{"compound": "gas-phase abstraction reaction of ZrCl₄ with GeH₃ to give ZrCl₃ and GeH₃Cl", "method": "ωB97X-D3(BJ)", "length of the reacting Zr–Cl bond in the first reactant [angstrom]": 2.31, "Mayer bond index for the Zr-Cl bond that reacts in the first reactant": 1.12, "Zr Hirshfeld charge (first reactant) [e]": 0.63}